Computed values

With DFT-HSE06, we obtain for a Li-on-Zn substitution in ZnNi2O4 [I41/a, #88] (site fraction 1/4) a net spin moment of the cell of 7 μB and a largest spin moment on one atom of 0.868 μB. Calculations on Sn substituting for Bi in rhombohedral BiFeO3 [R3c] (1 in 6) with DFT-PBEsol (remark: doubtful) yield a net spin moment of the cell of 0.007 μB and a largest spin moment on one atom of 3.634 μB. With WC, we obtain for a Sb-on-Te substitution in Mo2Se3Te [P3m1, #156] (site fraction 1/4) (remark: doubtful) a net spin moment of the cell of 0.001 μB and a largest spin moment on one atom of 0.002 μB. With DFT-r2SCAN, we obtain for a neutral H interstitial defect in GeSiC2 [P3m1, #156] (periodic cell with 36 atoms) a net spin moment of the cell of 1 μB and a largest spin moment on one atom of 0.068 μB. Calculations on a Si-on-In substitution in a sheet of InSe (site fraction 1/18) with DFT (LDA) (remark: doubtful) yield a net spin moment of the cell of 0.252 μB and a largest spin moment on one atom of 0.022 μB. Calculations on a neutral vacancy on the P sublattice in hexagonal GaP (periodic cell with 36 atoms) with DFT-PBE (remark: doubtful) yield a net spin moment of the cell of 0.213 μB and a largest spin moment on one atom of 0.013 μB. With DFT (LDA), we obtain for a B-on-C substitution in monoclinic Na2CO3 (doped with 12.5% boron) a net spin moment of the cell of 0.989 μB and a largest spin moment on one atom of 0.301 μB. Calculations on a Sn-on-As substitution (8-fold site) in CsRbSiAs2 [Ima2, #46] (site fraction 1/12) with DFT-PBEsol yield a net spin moment of the cell of 1 μB and a largest spin moment on one atom of 0.237 μB. Calculations on Ni substituting for Co in CoSb3 [Im-3] (12.5% Ni) with DFT-PBE (remark: doubtful) yield a net spin moment of the cell of 0.242 μB and a largest spin moment on one atom of 0.045 μB. Calculations on an Al-on-Ge substitution in GeSi5N8 [R-3m, #166] (site fraction 1/4) with DFT (LDA) (remark: doubtful) yield a net spin moment of the cell of 0.000 μB and a largest spin moment on one atom of 0.000 μB. Calculations on a neutral vacancy on the Al sublattice (site 6 of 9) in Al12As9SbP2 [Pm, #6] (periodic cell with 24 atoms) with LAK (remark: doubtful: the moment doesn't fit the electron count, so bands are partly filled on this k-mesh) yield a net spin moment of the cell of 1.335 μB and a largest spin moment on one atom of 0.282 μB. Calculations on a neutral vacancy on the Ge sublattice in GeSi2 [C2/m, #12] (periodic cell with 36 atoms) with optB86b-vdW (remark: doubtful) yield a net spin moment of the cell of 0.352 μB and a largest spin moment on one atom of 0.040 μB.